DFT results

A Ga atom (neighbours O at 1.83, 1.87, 1.89 and 1.91 Å; nearest metal In at 2.79 Å; 3.52 Å from the defect) at interstitial H (charge +1; as a hydroxyl; nearest metals In at 2.7 Å, Zn at 2.8 Å, In at 2.8 Å, In at 3.1 Å and In at 3.1 Å) in a-InGaZnO4 obtained at a quenching rate of 270 K ps⁻¹ was studied in LAK on r²SCAN geometries (remark: such values missed their lab check; a learned potential made the glass; includes a lasting rearrangement of the glass), where its ⁷¹Ga quadrupole coupling C_Q (eQV_zz/h) equals 17.9 MHz and its EFG asymmetry parameter η equals 0.43.